First-principles data

Compound; System; Theory; Remark; Result
amorphous Si4O5N2; one HCl molecule, at one cell's lowest site, centred 3.14 Å from the nearest atom of the undisturbed glass, closest contact H to O 1.89 Å, at rest; r2SCAN+rVV10; "a learned potential made the glass; for the intact gas, which may also react with the glass"; "Bader charge of the molecule 0.00 e; bond length in the molecule 1.297 Å; largest displacement of an atom of the glass 0.04 Å; strain energy of the glass 0.03 eV"
monoclinic hafnium oxide; interstitial hydrogen (H_{i}), net spin 0 μB at charge +1 and 1 μB at charge 0, in a metastable form at charge 0; r²SCAN; "one charge is never the lowest (negative U); one charge would lose its carrier to a band"; "mass-weighted displacement ΔQ between the charge states (+1/0) 1.93 amu^½ Å; largest displacement of an atom between the charge states (+1/0) 0.17 Å"
tetragonal zirconium dihydride; r2SCAN structure; r2SCAN + Boltzmann transport with a constant relaxation time; this method missed its lab check on Hall coefficients for a constant mean free path; "ordinary weak-field Hall coefficient at 295 K (negative if electron-like) (field along a) -4.52 ×10⁻¹⁰ m³/C; ordinary weak-field Hall coefficient at 295 K (negative if electron-like) (field along c) -12.1 ×10⁻¹⁰ m³/C; ordinary weak-field Hall coefficient at 295 K (negative if electron-like) (averaged over directions) -7.03 ×10⁻¹⁰ m³/C"
amorphous GaZnO_x (Ga/Zn = 1/5); "Zn atom (neighbours O at 1.88 and 1.92 Å; nearest metal Zn at 2.70 Å; 1.5 Å from the defect) with the most spin in its sphere at an O vacancy (charge +1; the missing O was bonded to 1 Ga and 2 Zn; nearest metals Zn at 1.5 Å, Zn at 1.8 Å, Ga at 2.9 Å, Zn at 3.0 Å and Zn at 3.5 Å)"; r²SCAN; "not checked against measurements; a learned potential made the glass; it may ionize in a larger cell; the isotropic part lacks core polarization; this form is never the stable one in HSE06"; "isotropic ⁶⁷Zn hyperfine coupling 476 MHz; principal ⁶⁷Zn hyperfine value (smallest in size) 466 MHz; principal ⁶⁷Zn hyperfine value (middle in size) 469 MHz; principal ⁶⁷Zn hyperfine value (largest in size) 494 MHz"